At the DFT-LDA level, PbPdYLi [#216] (remark: without LO-TO splitting) shows a top zone-centre optical mode of 327 cm-1.